Computed values

formula	space group	case	theory	remark	defect formation energy [eV]
Ru2Cl5I	Amm2	neutral V_Cl center (site 2 of 3), 32-site supercell, all Δμ = 0 relative to the elemental phases	HSE06+D3(BJ)	doubtful: it includes the strain energy of another functional's geometry	2.51
Mg2FeCo3	R-3m	neutral Co_Fe center, 24-site supercell, all Δμ = 0 relative to the elemental phases	hybrid DFT (HSE06)	doubtful: it includes the strain energy of another functional's geometry	-0.26
ScPdSn	P-62c	neutral V_Pd center (10-fold site), 36-site supercell, all Δμ = 0 relative to the elemental phases	PET-MAD-S 1.6 (machine-learned potential)	-	2.16
Sr2TiAlO6	Fm-3m	neutral V_Sr center, 40-site supercell, all Δμ = 0 relative to the elemental phases	AM05	doubtful: it includes the strain energy of another functional's geometry	8.96
MgFeIr2	Fm-3m	neutral Fe vacancy, 32-atom cell, from the pure elements	AM05	doubtful: it includes the strain energy of another functional's geometry	3.20
RuCo3CuAl3	P4mm	neutral Ru-on-Al antisite (next to 8 Al, 4 Co, 1 Cu and 1 Ru), 32-atom cell, from the pure elements	DFT (PBEsol)	-	0.99
Ca2RhIn3	R-3m	neutral Ca_Rh center, 24-site supercell, all Δμ = 0 relative to the elemental phases	DFT (PBEsol)	doubtful: the cell, or its vacuum, may be too small for this result	0.69
GeSi3C3Sn	Pm	neutral V_Ge center, 32-site supercell, all Δμ = 0 relative to the elemental phases	hybrid DFT (HSE06)	doubtful: it includes the strain energy of another functional's geometry	1.45
Sc3Pd12Sn	P4/mmm	neutral Sc vacancy (site 2 of 2), 32-atom cell, from the pure elements	r2SCAN+D3(BJ)-ATM	-	5.27
ScNi6P4	P-6m2	neutral Ni_P center (9-fold site), 33-site supercell, all Δμ = 0 relative to the elemental phases	SevenNet-l3i5 (machine-learned potential)	-	1.68
BaIrP	P2_13	neutral V_Ba center, 48-site supercell, all Δμ = 0 relative to the elemental phases	DFT (r2SCAN)	-	3.57
CaCoCuGe2	I-4m2	neutral Ge-on-Co antisite, 25-atom cell, from the pure elements	vdW-DF-cx	doubtful: it includes the strain energy of another functional's geometry	0.40